Simulation summary

crystal  symmetry  functional  result
U2H2BrCl3  No. 156  r2SCAN+rVV10 shifted to the HSE06 gap  refractive index at long wavelengths 2.10; electronic permittivity 4.42; refractive index at 589 nm 2.26; birefringence at long wavelengths 0.206; birefringence at 589 nm 0.324; onset of direct absorption at 1 per μm 2.38 eV
Ag2OsCl4F2  C2/m  r2SCAN+rVV10 shifted to the HSE06 gap  refractive index at long wavelengths 2.00; electronic permittivity 4.00; refractive index at 589 nm 2.10; birefringence at long wavelengths 0.371; birefringence at 589 nm 0.426; onset of direct absorption at 1 per μm 2.75 eV
CsRbTlBr3  No. 11  r2SCAN+rVV10 shifted to the HSE06 gap  refractive index at long wavelengths 1.78; electronic permittivity 3.17; refractive index at 589 nm 1.83; birefringence at long wavelengths 0.045; birefringence at 589 nm 0.051; Abbe number 23
RbSrF3  No. 127  r2SCAN shifted to the HSE06 gap  refractive index at long wavelengths 1.42; electronic permittivity 2.02; refractive index at 589 nm 1.43; birefringence at long wavelengths 0.003; birefringence at 589 nm 0.003; Abbe number 97
C6H9BBr3P  P21/c  r2SCAN+rVV10 shifted to the HSE06 gap  refractive index at long wavelengths 1.77; electronic permittivity 3.13; refractive index at 589 nm 1.80; birefringence at long wavelengths 0.027; birefringence at 589 nm 0.034; Abbe number 31
Cs2CrH5  No. 123  r2SCAN shifted to the HSE06 gap  refractive index at long wavelengths 1.71; electronic permittivity 2.94; refractive index at 589 nm 1.76; birefringence at long wavelengths 0.021; birefringence at 589 nm 0.025; Abbe number 21
Na[B(OH)3][B3O3F2(OH)2]  No. 2  r2SCAN shifted to the HSE06 gap  refractive index at long wavelengths 1.44; electronic permittivity 2.09; refractive index at 589 nm 1.45; birefringence at long wavelengths 0.105; birefringence at 589 nm 0.107; Abbe number 93
Fr2Zr(PO4)2  No. 164  r2SCAN shifted to the HSE06 gap  refractive index at long wavelengths 1.65; electronic permittivity 2.71; refractive index at 589 nm 1.67; birefringence at long wavelengths 0.019; birefringence at 589 nm 0.021; Abbe number 52